compound, space group, method, remark, result
TaRh, P4/nmm, r2SCAN-L, doubtful, ⟨vF⟩ 3.621 10⁵ m/s
TiTaMoCo intermetallic, F-43m, PBEsol, -, ⟨vF⟩ 3.214 10⁵ m/s; Voigt–Reuss–Hill shear modulus 99.44 GPa; isotropic Young's modulus in the Voigt–Reuss–Hill (VRH) scheme 258.9 GPa; elastic modulus C11 390.2 GPa; elastic modulus C12 131.3 GPa; elastic modulus C44 83.27 GPa
TiNbMnRu intermetallic, P4mm, r2SCAN+rVV10, doubtful, ⟨vF⟩ 4.530 10⁵ m/s
Sc2RuSn intermetallic, P4/mmm, HSE03, -, ⟨vF⟩ 5.919 10⁵ m/s
Zn3Al intermetallic, P4/mmm, HSE06, doubtful, ⟨vF⟩ 13.18 10⁵ m/s
MgSc2Fe intermetallic, P4/mmm, HSE06, doubtful, ⟨vF⟩ 3.847 10⁵ m/s
RuNiCu2, R3m, HSE03, -, ⟨vF⟩ 5.013 10⁵ m/s
La2IrAg intermetallic, R-3m, vdW-DF-cx, -, ⟨vF⟩ 4.216 10⁵ m/s